{"compound": "CoLa2Sn4", "space_group": "P-1, No. 2", "method": "r2SCAN", "volume per atom [Å³/atom]": 26.6}
{"compound": "ClI4InSn2", "space_group": "Fmm2, No. 42", "method": "r2SCAN+rVV10", "volume per atom [Å³/atom]": 35.5}
{"compound": "CsNaPRb", "space_group": "F-43m, No. 216", "method": "r2SCAN+rVV10", "volume per atom [Å³/atom]": 31.3}
{"compound": "Mn3Na4O8", "space_group": "F222, No. 22", "method": "r2SCAN+U", "volume per atom [Å³/atom]": 10.3}
{"compound": "Ca2O9Sc5", "space_group": "C2/m, No. 12", "method": "PBE", "volume per atom [Å³/atom]": 12.0}
{"compound": "CuFe2NaSe4", "space_group": "P21, No. 4", "method": "r2SCAN", "volume per atom [Å³/atom]": 23.5}
{"compound": "LiCo5", "space_group": "Cmmm", "method": "r2SCAN", "volume per atom [Å³/atom]": 10.9}
{"compound": "AsCoLiO4", "space_group": "C2, No. 5", "method": "r2SCAN+U", "volume per atom [Å³/atom]": 9.9}